First-principles data

Compound  Space group  Case  Theory  Remark  Result
CaSn2S3 (110) surface  I4/mmm, no. 139  8.6 Å thick  HSE06  -  calculated band gap 1.1 eV
Mg2CuAs2O8 (001) surface  P-1, no. 2  18.6 Å thick  r2SCAN+D3(BJ)-ATM  -  highest spin magnetic moment among all atomic sites 0.700 Bohr magnetons
beta-gallium(II) sulfide  P6₃/mmc  sulfur-site rhenium, 1 of 16 replaced  rVV10  -  net spin magnetic moment per cell 3 Bohr magnetons; highest spin magnetic moment among all atomic sites 2.240 Bohr magnetons
RaAgSF (100) surface  P4/nmm, no. 129  8.6 Å thick  HISS+SOC  -  calculated band gap 2.8 eV
Y3Zr2N4  P-3m1, no. 164  W_Zr center, 1-in-8 replacement  r2SCAN  -  electronic density of states near the Fermi level (within about 0.4 eV) 0.372 states/eV per atom
CdCoC2O6  R-3, no. 148  neutral V_Co center, 40-atom simulation cell  HSE06  -  calculated HOMO-LUMO energy gap ΔEHL 0.632 eV; net spin magnetic moment per cell 7 Bohr magnetons; highest spin magnetic moment among all atomic sites 3.198 Bohr magnetons
Ti3Pd4In2 (10-10) surface  P-3m1, no. 164  15.4 Å thick  HSE06  -  electronic density of states near the Fermi level (within about 0.2 eV) 0.451 states/eV per atom; spin polarisation of the electronic states near the Fermi level 6.58 %; highest spin magnetic moment among all atomic sites 1.148 Bohr magnetons
Ag2Al (101) surface  P4/nmm, no. 129  11.1 Å thick  AM05  -  electronic density of states near the Fermi level (within about 0.2 eV) 0.348 states/eV per atom
AgAlO2  P63/mmc  Se substituting for Al, 1 in 8  HSE06  -  substitution energy E_sub 10.3 eV
Ca2YAgSe4  P2/m, no. 10  Br_Se center (next to 2 Ag, 3 Ca and 1 Y), 1-in-16 replacement  r2SCAN+rVV10  doubtful: the moment doesn't fit the electron count, so bands are partly filled on this k-mesh  calculated largest spacing between adjacent energy levels near the Fermi level 1.194 eV; calculated HOMO-LUMO energy gap ΔEHL 0.000 eV
Ca2YCu9  C2/m, no. 12  -  EV93  -  electronic density of states near the Fermi level (within about 0.4 eV) 0.516 states/eV per atom
HfTaSi  P4/mbm, no. 127  -  r2SCAN  -  bulk modulus 182 GPa
Pt3B2  R-3c  (10-10) surface, 6.8 Å film  r2SCAN+SOC  -  electronic density of states near the Fermi level (within about 0.2 eV) 0.379 states/eV per atom
TaTi2C2Si  P-3m1  neutral B interstitial, 48-atom cell  r2SCAN+SOC  -  electronic density of states near the Fermi level (within about 0.4 eV) 0.299 states/eV per atom
dimagnesium tricarbide  Pnnm, no. 58  O_C center (5-fold site), 8.33% O substitution  HSE06  -  lattice parameter a 5.384 Å; length of lattice vector b 6.397 Å; c-axis lattice parameter 3.676 Å; ⟨dNN⟩ at the dopant site 1.955 Å; relative change in volume per atom 1.066 %
Sc2ZrZn  P4/mmm, no. 123  -  HSE06  -  calculated band gap 0.0 eV
elemental manganese (0001) surface  P6_3/mmc, no. 194  9.9 Å thick  PBEsol+DMFT  -  long-time d-shell moment in the paramagnet (maximum over sites) 0.777 Bohr magnetons; largest instantaneous d-shell magnetic moment 2.307 Bohr magnetons; mass enhancement m*/m 1.712
Ta2WCo9  P-3m1, no. 164  -  PET-OMat-S (machine-learned potential)  -  mean atomic volume 12 A^3/atom
Zr4O4TeS3  I4mm, no. 107  -  rev-vdW-DF2  -  directionally averaged hole effective mass (harmonic mean) 0.539 m0
Au4In2Sb  R-3m  -  PBEsol  -  enthalpy of formation 0.0 eV atom⁻¹
La2Ni2Zn  C2/m, no. 12  -  optB88-vdW  -  mean atomic volume 21 A^3/atom
Pb3SnSe4  -  (110) film, about 12 Å thick ({100} on the underlying cubic axes), with Ge for the outermost Sn  HISS  -  calculated band gap 1.5 eV
HfTa7C8  P2/m, no. 10  neutral Hf_Ta center (site 5 of 5), 32-atom simulation cell  r2SCAN+SOC  -  electronic density of states near the Fermi level (within about 0.4 eV) 0.281 states/eV per atom
Ti4NbCN4  R3m, no. 160  neutral V_N center (site 2 of 4), 40-atom supercell, elemental reference states  HSE06  doubtful: it includes the strain energy of another functional's geometry  formation enthalpy 2.5 eV